Al3Pu(BO3)4 (space group No. 5) by r2SCAN → magnetisation 0.32 T
V12As7 (space group P-6) by r2SCAN → magnetisation 0.023 T, spin polarisation at Fermi level 32 %
NaAgPuBr6 (space group No. 163) by r2SCAN+rVV10 → magnetisation 0.17 T
Na2MnTe3 (space group No. 12) by r2SCAN+rVV10 → magnetisation 0.21 T, spin polarisation at Fermi level 100 %
C6H8FeN8O2S2 (space group No. 15) by r2SCAN+rVV10 → magnetisation 0.16 T
Ni6Cu5Sn (space group Cmmm) by r2SCAN → magnetisation 0.037 T, spin polarisation at Fermi level -14 %
Fe2Ni3Rh (space group No. 65) by r2SCAN → magnetisation 1.53 T, spin polarisation at Fermi level -49 %
C12H32O22Yb2 (space group P-1) by r2SCAN+rVV10 → magnetisation 0.041 T
Y12Ni6Zn (space group No. 204) by r2SCAN → magnetisation 0.047 T, spin polarisation at Fermi level -3 %
C18H20N4NiO6 (space group No. 2) by r2SCAN+rVV10 → magnetisation 0.054 T
K3PuF6 (space group No. 14) by r2SCAN+U → magnetisation 0.30 T
Ce6MnSi2S14 (space group No. 143) by r2SCAN → magnetisation 0.24 T
SrNi4As2 (space group No. 65) by r2SCAN → magnetisation 0.056 T, spin polarisation at Fermi level -27 %
Ni6Pd2Pt (space group P42/mnm) by r2SCAN → magnetisation 0.62 T, spin polarisation at Fermi level -65 %
Sr5Fe3W2O15 (space group I4/m) by r2SCAN+U → magnetisation 0.34 T, spin polarisation at Fermi level -100 %
CsPu(SO4)2 (space group R-3) by r2SCAN+U → magnetisation 0.28 T
NiRu2Pt2 (space group I4/mmm) by r2SCAN → magnetisation 0.23 T, spin polarisation at Fermi level -29 %
Sr4CrNb3O12 (space group No. 229) by r2SCAN+U → magnetisation 0.046 T, spin polarisation at Fermi level -100 %
Fe3Ge (space group No. 223) by r2SCAN → magnetisation 1.88 T, spin polarisation at Fermi level -14 % [measured: Fe3Ge (Ni3Sn type (D019), P63/mmc): saturation moment per atom = 1.65 μB (extrapolated to 0 K)]
BaCrCuAs2 (space group No. 119) by r2SCAN → magnetisation 0.32 T, spin polarisation at Fermi level 100 %
RhCu (space group No. 166) by r2SCAN → magnetisation 0.17 T, spin polarisation at Fermi level -32 %
Tl2CuMn2Se6 (space group No. 12) by r2SCAN → magnetisation 0.23 T, spin polarisation at Fermi level 65 %
Sr4Pd2Pt (space group R-3m) by r2SCAN → magnetisation 0.015 T, spin polarisation at Fermi level 9 %
CeMnI6 (space group No. 162) by r2SCAN+U+rVV10 → magnetisation 0.18 T